DFT results

When the loss of SiH from cyclo[C(CH2CH3)(SiH)CHCHCHCH](a) to give EtCp(a) + SiH(a) on CoSi2 (Co/Si-terminated (110) surface) is calculated with RPBE//rev-vdW-DF2 (remark: not checked against measurements), the ΔE of reaction with adsorbates at infinite separation is -0.56 eV. When the reaction Si-O + H2S → Si-SH + H-O of one molecule with one Si-O bond in phosphosilicate glass (P/Si molar ratio 0.125, simulated as Si32P4O74) (for one 1.62 Å Si–O bond chosen for its low-energy transition state, attacked Si coordinated by 4 O, leaving O by 2 Si, Si–O–Si angle 132°) is calculated with r2SCAN on r2SCAN+rVV10 geometries (remark: the same calculation in r2SCAN+rVV10 missed its lab check on reaction energies; the glass is a bond-switching model), the ΔE_rxn (vs. free molecule + empty glass, negative = favourable) is 0.74 eV. When the Mg_Si–V_Si complex in 4H-SiC (P63mc) (kk configuration on Si sites, total magnetic moment 1 μ_B for q = +1 and 0 μ_B for q = 0) is calculated with DD-r2SCAN (remark: the spin is unsure; may be a broken-symmetry spin state; the same atoms are lower as another defect; such barriers missed their lab check, and real ones can be far lower), the classical hole-capture energy barrier from the crossing of the configuration-coordinate curves, initial charge 0 is 0.03 eV and the Marcus hole-capture barrier, q = 0 is 0.01 eV. When the recoil ejection of SiO2 from the surface of Si0.5Ge0.5(100)-(2×1) with one H on each dimer atom, then O added at 3.3 per nm² (16.15 eV outward normal kick, whole SiO2 moiety with shared ligands, anchored by 1 Si-Ge, 1 Si-O and 2 O-Si bonds, Si 2.69 Å below the highest atom, 1.22 nm² cell, 0 K, 1 trajectory) is calculated with r2SCAN molecular dynamics, the potential energy change at 7.64 fs is 2.84 eV, the potential energy change at 16.3 fs is 5.81 eV, the potential energy change at 25.28 fs is 7.06 eV, the potential energy change at 37.28 fs is 7.46 eV, the potential energy change at 50.78 fs is 8.09 eV and the potential energy change at 65.63 fs is 8.80 eV. When O on P's site next to Si on Ga's site in zinc-blende GaP (F-43m) (charge -1, spin 1/2, about C1 symmetry) is calculated with HSE (remark: this charge is never the stable one), the N↑ − N↓ summed over all Ga atoms is 0.59 electrons, the N↑ − N↓ summed over all O atoms is 0.03 electrons, the N↑ − N↓ summed over all P atoms is 0.37 electrons and the N↑ − N↓ summed over all Si atoms is 0.01 electrons. We ran r²SCAN on S substituting for Ir at the coincidence interface of IrAl(110) with Ta-terminated WC-type TaN(0001) (one impurity atom per 1.14 nm², near-coincidence match of 9:16 surface cells, in-plane rotation 5.9°, misfit accommodated by straining TaN -0.4% and -4.2%) (remark: this method missed its lab check; an idealized interface, with no sites tried inside the TaN; the host has moments that may be an artifact; the conductor would break within itself first) and found that its ΔW_sep per solute atom (Rice-Wang), solute on the IrAl fracture surface, negative for embrittlement is -1.67 eV and its segregation-induced change in W_sep per unit area (solute staying on the IrAl fracture surface) is -0.23 J m-2. When a C atom (bonded to H, 2 C and Sc; C-C 1.42 Å, C-Sc 2.46 Å; one of 8 alike) of intact adsorbed Sc(MeCp)3 on (101) face of alpha-cristobalite SiO2 carrying 4.9 hydroxyls per square nanometre as single silanols (coverage 0.61 × 10¹⁴ cm⁻²) is calculated with PBEsol ΔSCF on r2SCAN+rVV10 geometries (remark: not checked against measurements; partly dissociated, with a bond stretched by over 18%), the core-level C 1s binding-energy shift (relative to C bonded to H, 2 C and Sc in gaseous Sc(MeCp)3, a mean over 8 such atoms) is -0.19 eV. When an O atom (bonded to 2 In and 2 Zn at 1.89 to 2.21 Å) in amorphous In-Ga-Zn-O (In:Ga:Zn = 3:1:1) (quenched sample no. 6, free of defects) is calculated with r2SCAN with semicore states (remark: such values missed their lab check; a learned potential made the glass), the NQCC C_Q for ¹⁷O is 1.61 MHz. We ran TASK on r2SCAN+rVV10 geometries on a shorted capacitor of wurtzite Al0.67Sc0.33N (0001) between W(110) electrodes (8 cation planes thick, ordered alloy with zigzag chains of the rarer cation, bcc W strained to fit the film, abrupt single-domain model, with 2/3 N added for each outermost cation at its top interface, polarized away from the top interface) (remark: not checked against measurements; an electrode reconstructed) and found that its shift in the top-electrode electron injection barrier, referenced to the stoichiometric interface is 1.05 eV. We ran BEEF-vdW on rescaled rev-vdW-DF2 geometries on inward O diffusion at the FM Co(0001) surface (O coverage 4.2 nm⁻² (2 per cell), least strongly bound atom, lowest-energy subsurface site at depth ≤ 2.15 Å → lowest-energy site at depth 2.15–4.3 Å, others stay on the surface) (remark: not checked against measurements; a lower route may have been missed) and found that its overall activation energy (no ZPE) is 1.46 eV. When initially bare Si(100), with buckled dimers (p(2×2)), after adsorbing 8.5 I per nm² (1.18 nm² cell) is calculated with r2SCAN+rVV10 (remark: a rebuilt layer, which a real surface needn't reach; from a provisional projection), the ICOHP_avg before modification (unbroken backbonds to Si neighbors, lifted surface Si coordinated to 3 added I) is -5.84 eV and the mean ICOHP of unbroken backbonds to Si after surface modification (lifted surface Si bound to 3 of the added I atoms) is -5.15 eV. When the etch step *Al + *NH2 + HCl(g) + H2O(g) → *Al-Cl + H2O(g) + NH3(g) (HCl turning NH2 into NH3, with H2O as the proton's relay) on AlN(10-10), with one NH2 on each top Al and one H on each top N (0.93 nm² cell) is calculated with r2SCAN+rVV10 (remark: the saddle covers only a later part of the step; charges from the smooth valence density), the net Bader charge on the Al atom involved in the reaction at the transition state is 2.42 e, the net Bader charge on the N atom involved in the reaction at the transition state is -1.41 e, the net Bader charge on the Cl atom involved in the reaction at the transition state is -0.81 e and the net Bader charge on the O atom involved in the reaction at the transition state is -1.33 e. When O3 on GaN(10-10) (F on every top Ga, H on every top N, one each) (non-dissociative adsorption, θ = 1.01 nm⁻²) is calculated with rev-vdW-DF2//r2SCAN+rVV10 (remark: not checked against measurements), the adsorption energy E_ads (negative = exothermic) is -0.36 eV. When an O atom (in C3H7O; bonded to C, and to Zr of the surface) of reacted Ti(OiPr)4 (split into C9H21O3Ti (on O and Zr) and C3H7O (on Zr)) on bare monoclinic-phase ZrO2 (-111) substrate (coverage 0.56 × 10¹⁴ cm⁻²) is calculated with r2SCAN+rVV10 (remark: other products may be lower), the O–C bond length is 1.41 angstrom, the d(O–Zr_surf) is 1.98 angstrom and the vertical position with respect to the top non-H surface atom prior to adsorption is 1.2 angstrom. We ran rev-vdW-DF2//r2SCAN+rVV10 on the etch reaction NiO(s) + 2 HCl(g) + 2 NH3(g) → NiCl2(NH3)2(g) + H2O(g) of NiO bulk phase (Fm-3m) (remark: only r2SCAN+rVV10 has a lab check's verdict; another spin state is close in energy) and found that its ΔE_rxn per atom removed (overall reaction) is -2.10 eV. We ran r2SCAN ΔSCF on HSE06 geometries on a C atom (bonded to 1 C at 1.65 Å and 3 Si at 1.88 to 1.95 Å; 1.2 Å from the defect's centre; 1.3 Å into the 4H-SiC from the interface at the Si face (0001) of 4H-SiC) at a regular C-C bond with added 2 H (charge +2; 0.1 Å into the 4H-SiC from the interface at the Si face (0001) of 4H-SiC) in a stack of model 4 of SiO2 on polar 4H-SiC surfaces (remark: atoms' shifts narrowly missed their lab check; one small model of the interface; a bond of the stack has broken; the named bond stays whole, and another breaks) and found that its C 1s core-level shift (CLS) referenced to the average binding energy inside the 4H-SiC with the defect absent is 1.82 eV. We ran GGA-PBEsol on W randomly substituted for Ti in cubic TiN (Fm-3m) (c = 12.0/100 per lattice site, or 24% relative to Ti sites only) and found that its volumetric mass density is 8.27 g/cm³ and its volume change relative to the perfect crystal with the same number of lattice sites (uncertainty at least 0.5 percentage points) is 1.7 %. We ran HSE on Pt on Si's site with added H near the interface of SiO2 on Si(001) (3.6 Å into the Si from interface 1) (remark: one site in one model; one charge is only metastable; not checked against measurements) and found that its (-1/-2) charge transition level above the Si VBM is 1.41 eV. When the loss of one H atom from adsorbed NH3 to the Ir(111) surface, leaving NH2* and H*, at an oxygen precoverage of 9.7 atoms per nm² (surface cell area 1.03 nm²) is calculated with RPBE//rev-vdW-DF2 (remark: not checked against measurements; the layer rearranges into a higher form than its reference, and a lower one may exist; the search may have missed a lower arrangement of the layer), the ΔE of reaction with adsorbates at infinite separation is 1.67 eV. When an ordered monolayer of the alcohol C12H26O (R-OH → RO* + ½ H2, R = dodecyl) on bare Cu(100) (3.94 molecules per nm², 1 per cell) is calculated with rev-vdW-DF2 (remark: not checked against measurements), the energy change per molecule on reaction of the gas with the uncoated surface (negative if energy is released) is -1.33 eV, the SAM formation energy per area vs the unfunctionalized surface and gas-phase precursor (favorable when negative) is -5.2 eV/nm² and the WF of the uncoated surface is 4.82 eV. When the second transition state in the aqueous cleavage of the Ge-O bond of Ge(OH)3-OGe(OH)3 (a cluster model of GeO2) by HF2⁻ (no further explicit waters, etchant at 1 mol/L, associative path; at this point: Ge-O breaks and H transfer) is calculated with B3LYP-D4/C-PCM (remark: the vibrations don't confirm a saddle), the distance between the central Ge and the leaving O is 2.542 angstrom and the imaginary frequency magnitude is 29 cm^-1. When the second intermediate in the aqueous cleavage of the Si-O bond of Si(NH2)2(OH)-OSiH3 (a cluster model of silicon oxynitride) by H2F3⁻ (3 further explicit waters, etchant at 1 mol/L, associative path; at this point: adduct) is calculated with B3LYP-D4/C-PCM, the distance between the central Si and the leaving O is 1.645 angstrom, the Si-F bond length (entering group) is 1.644 angstrom and the new bond–leaving group bond angle is 115 deg. We ran r²SCAN on vanadium solute at the Σ5 (310)[001] coincidence-site-lattice symmetric tilt boundary in bcc molybdenum (one solute per 0.78 nm² of boundary area) (remark: not checked against measurements) and found that its free-surface segregation energy, ΔE_seg^FS, relative to substitutional solute in bulk Mo, for the lowest-energy site on either fracture surface (negative = segregation favored) is -0.03 eV. When an O atom (bonded to 4 In; 3.91 Å from the defect) at interstitial H (charge -1; as H on metal; nearest metals In at 1.9 Å, In at 2.0 Å, In at 2.9 Å, In at 3.3 Å and In at 3.4 Å) in non-crystalline In2O3 is calculated with r²SCAN (remark: not checked against measurements; a learned potential made the glass; the structure isn't a minimum in HSE06; usually not the lowest form at this charge; without the cell's charged background, about 0.2 eV higher per unit of positive charge; with the core hole its sign may differ), the O 1s binding energy shift in the initial-state approximation, relative to the O mean in the pristine film is -0.11 eV and the O 1s binding energy shift without final-state effects, relative to the same atom in the absence of the defect is -0.03 eV.